DFT results

r²SCAN gives Zr2Mn5Sn3 in #129 a formation energy of -0.27 eV per atom.
r²SCAN predicts that Ba3Ru2P4 in #62 has a formation energy of -0.95 eV per atom.
r²SCAN gives FeCo4Pt in #174 a formation energy of -0.03 eV per atom.
r²SCAN+rVV10 predicts that Cr2Mn in #164 has a formation energy of 0.06 eV per atom.
r²SCAN gives Li2MnScCrO5 in #9 a formation energy of -2.60 eV per atom.
r²SCAN gives GeNbO in C2 a formation energy of -1.44 eV per atom.
r²SCAN predicts that molybdic oxide (MoO3) in #167 has a formation energy of -1.96 eV per atom. In the lab, MoO3 (Pnma) shows a formation enthalpy of -176.5 kcal/mol, or -1.913 eV/atom (291 K).
r²SCAN predicts that MgScAlHfO6 in #146 has a formation energy of -3.47 eV per atom.